gaseous SnF2(OH), name: difluoro(hydroxo)tin by PBE0-D3(BJ)//ωB97X-D3(BJ) (remark: not checked against measurements) => vertical ionization energy 10.39 eV, adiabatic ionization energy 9.41 eV, vertical electron affinity 2.93 eV, adiabatic electron affinity 3.61 eV, anion vertical detachment energy 4.15 eV
gaseous In(NMe3), name: (trimethylamine)indium by r2SCAN-D4//ωB97X-D3(BJ) (remark: not checked against measurements) => vertical ionization energy 4.88 eV, adiabatic ionization energy 4.85 eV
gaseous Mo(CO)(PF3), name: carbonyl(trifluorophosphine)molybdenum by CCSD(T)//ωB97X-D3(BJ) (remark: not checked against measurements; a ground state's spin is unsure) => vertical ionization energy 7.66 eV, vertical electron affinity 1.32 eV, adiabatic electron affinity 1.70 eV
gaseous SnMeBr2, name: dibromo(methyl)tin by CCSD(T)//ωB97X-D3(BJ) (remark: not checked against measurements) => vertical ionization energy 8.41 eV, adiabatic ionization energy 7.57 eV, vertical electron affinity 2.52 eV, adiabatic electron affinity 3.23 eV, anion vertical detachment energy 3.64 eV
gaseous GaCl2Br, name: bromodichlorogallium by CCSD(T)//ωB97X-D3(BJ) => vertical ionization energy 11.34 eV
gaseous Hf(iPr)Cl3, name: trichloro(isopropyl)hafnium by PBE0-D3(BJ)//ωB97X-D3(BJ) (remark: not checked against measurements) => vertical ionization energy 9.23 eV, adiabatic ionization energy 8.42 eV, vertical electron affinity 0.25 eV, adiabatic electron affinity 0.74 eV, anion vertical detachment energy 1.79 eV
gaseous AuMe(N2), name: (dinitrogen)(methyl)gold by B2GP-PLYP-D3(BJ)//ωB97X-D3(BJ) (remark: not checked against measurements) => vertical ionization energy 9.39 eV, adiabatic ionization energy 9.26 eV, adiabatic electron affinity -0.08 eV, anion vertical detachment energy 0.53 eV
gaseous GeF(NH2)3, name: triaminofluorogermane by ωB97M-V//ωB97X-D3(BJ) (remark: not checked against measurements) => vertical ionization energy 10.33 eV, adiabatic ionization energy 9.19 eV
gaseous CoCl2(OH2), name: aquadichlorocobalt by B2GP-PLYP-D3(BJ)//ωB97X-D3(BJ) (remark: not checked against measurements) => vertical ionization energy 10.11 eV, adiabatic ionization energy 9.50 eV, vertical electron affinity 1.80 eV, adiabatic electron affinity (the anion is in loosely held pieces) 2.36 eV, anion vertical detachment energy (the anion is in loosely held pieces) 3.31 eV
gaseous NClBr, name: bromochloronitrogen by ωB97M-V//ωB97X-D3(BJ) (remark: not checked against measurements) => vertical ionization energy 9.99 eV, adiabatic ionization energy 9.79 eV, vertical electron affinity 1.73 eV, adiabatic electron affinity (the anion is in loosely held pieces) 2.28 eV
gaseous Sn(SMe)4, name: tetrakis(methanethiolato)tin by r2SCAN-D4//ωB97X-D3(BJ) (remark: not checked against measurements) => vertical ionization energy 8.06 eV, adiabatic ionization energy 7.86 eV, adiabatic electron affinity 1.30 eV, anion vertical detachment energy 2.24 eV
gaseous RhCl(NH2), name: amidochlororhodium by PBE0-D3(BJ)//ωB97X-D3(BJ) (remark: not checked against measurements; a ground state's spin is unsure) => vertical ionization energy 8.79 eV, adiabatic ionization energy 8.59 eV, vertical electron affinity 1.72 eV, adiabatic electron affinity 2.32 eV
gaseous P(OEt)2, name: diethoxophosphorus by ωB97M-V//ωB97X-D3(BJ) (remark: not checked against measurements) => vertical ionization energy 7.24 eV, adiabatic ionization energy 6.13 eV, vertical electron affinity 0.24 eV, adiabatic electron affinity 0.60 eV, anion vertical detachment energy 0.88 eV
gaseous SnCl2(thf), name: dichloro(tetrahydrofuran)tin by PBE0-D3(BJ)//ωB97X-D3(BJ) (remark: not checked against measurements) => vertical ionization energy 8.95 eV, adiabatic ionization energy 8.43 eV, adiabatic electron affinity (the anion is in loosely held pieces) 1.11 eV, anion vertical detachment energy (the anion is in loosely held pieces) 1.96 eV
gaseous YMe2(OH), name: hydroxodimethylyttrium by CCSD(T)//ωB97X-D3(BJ) (remark: not checked against measurements) => vertical ionization energy 8.46 eV, adiabatic ionization energy 7.77 eV, vertical electron affinity 0.47 eV, adiabatic electron affinity 0.72 eV, anion vertical detachment energy 0.82 eV
gaseous TiF4(NHMe2), name: (dimethylamine)tetrafluorotitanium by B2GP-PLYP-D3(BJ)//ωB97X-D3(BJ) (remark: not checked against measurements) => vertical ionization energy 11.12 eV, adiabatic ionization energy (the cation is in loosely held pieces) 8.83 eV, vertical electron affinity 0.17 eV, adiabatic electron affinity 1.08 eV, anion vertical detachment energy 1.89 eV